First-principles data

According to r2SCAN, K2Sr2PuO6 in C2/m has an absolute value of the spin moment μS at the Pu site (SOC included) of 1.87 μB and a total spin magnetization with SOC of 1.87 μB per formula unit. According to r2SCAN+rVV10 shifted to the HSE06 gap, C4H8Br2CdO4Pb2 in P-1, no. 2 has an E_onset (direct absorption, α = 1/μm) of 4.56 eV, a theoretical absorption onset relative to the band gap of 0.25 eV, an E_onset (direct absorption, α = 10/μm) of 4.90 eV, an absorption coefficient at 589 nm from direct transitions of 0.00 per μm and a limiting efficiency of a 0.5-micrometre-thick solar cell based on the direct absorption spectrum of 0.0 %. According to r2SCAN+rVV10, Cs3Re3S4I4 in Fm-3m, no. 225 has an absolute value of eQV_zz/h at the rhenium nucleus of 214 MHz, a frequency of the uppermost Re NQR line of 64.1 MHz, a sulfur electric field gradient (Vzz) of 0.66 ×10²¹ V/m², a sulfur electric field gradient (EFG) asymmetry parameter of 0.00, an absolute value of eQV_zz/h at the sulfur nucleus of 1.11 MHz and a frequency of the uppermost S NQR line of 0.554 MHz. At the r2SCAN+rVV10 shifted to the HSE06 gap level, ordered Rb1.5Na0.5Se in Ibam, no. 72 shows a long-wavelength limit of the optical refractive index n∞ of 1.90, a high-frequency relative permittivity of 3.60, a real refractive index (589 nm) of 2.00, an optical birefringence (λ → ∞) of 0.025, a Δn(589 nm) of 0.037 and an E_onset (direct absorption, α = 1/μm) of 2.89 eV. At the r2SCAN+U level, NaBaCoF6 in P21/c, no. 14 shows a Ba 5p orbital occupancy per atom of 5.9, a Ba 5p-band center vs. VBM (occupied states) of -8.92 eV, a Co 3d orbital occupancy per atom of 6.6, a Co 3d-band center vs. VBM (occupied states) of -4.14 eV, a F 2p orbital occupancy per atom of 5.7 and a F 2p-band center vs. VBM (occupied states) of -1.86 eV. According to r2SCAN+U, Rb2UCl5F in Cm, no. 8 has a theoretical band gap of 2.0 eV. According to r2SCAN, TaMn2Ga5 in I4/mmm, no. 139 has a DOS(EF) of 0.41 per eV per atom. At the r2SCAN level, Ag7Au in Fm-3m, no. 225 shows an optical dielectric constant (real part, 633 nm) of -17 and an ε2 at 633 nm of 1.4. According to r2SCAN, CaLaNi4Ge4 in P4/mmm has a plasma energy of 4.46 eV, a r.m.s. Fermi speed of 4.07 ×10⁵ m/s, an interconnect figure of merit ρλ of 11.5 ×10⁻¹⁶ Ω m², a minimum plasma energy ħω_p of 4.44 eV, a highest plasma frequency ωp in any direction of 4.46 eV and an electrical resistivity times electron mean free path (ρ·λ) for transport along the best axis of 10.7 ×10⁻¹⁶ Ω m². According to r2SCAN, Zr4Ni3Ir in Pmm2, no. 25 has an average Bader volume of Zr of 14.3 Å^3, an average Bader volume of Ni of 18.5 Å^3 and an average Bader volume of Ir of 24.1 Å^3. At the r2SCAN level, YRhPtSi2 in P4/nmm, no. 129 shows a width of the hyperbolic frequency range of 0.00 eV and a ⟨ε2^inter⟩ (800–2500 nm) of 33. At the r2SCAN level, YCuZn in P-62m, no. 189 shows a V/N of 19 Å³/atom.